Computed values

| Formula | Space group | Functional | Volume per atom [Å³/atom] |
|---|---|---|---|
| AlGeBi | P1 | r2SCAN+rVV10 | 25.3 |
| BCo2Ni4 | P21/c | DFT-r2SCAN | 9.8 |
| Ti2Ga2N | R-3m | DFT-r2SCAN | 14.0 |
| AuCoSe2 | R-3m | r2SCAN+rVV10 | 19.4 |
| OScSr | P4/nmm | DFT-r2SCAN | 20.4 |
| Ge2Si3Se5 | P-1 | r2SCAN+rVV10 | 24.8 |
| Zn2Ru2O5 | C2/m | DFT-r2SCAN | 10.7 |
| FeScSb2O6 | P-1 | r2SCAN+U+rVV10 | 14.6 |
| CoFePd2Pt2 | Amm2 | DFT-r2SCAN | 14.1 |
| Ca2Si3S | R-3m | DFT-r2SCAN | 21.9 |
| NiP2Se7 | C2/c | r2SCAN+rVV10 | 30.1 |
| PbSi6 | R-3m | DFT-r2SCAN | 22.8 |
| Zn5CN2 | P21 | r2SCAN+rVV10 | 13.7 |
| Si2W5 | P4/mmm | DFT-r2SCAN | 14.8 |
| AuGeN | P21/m | DFT-r2SCAN | 15.0 |
| BaFe2Ge2 | I4/mmm | DFT-r2SCAN | 21.7 |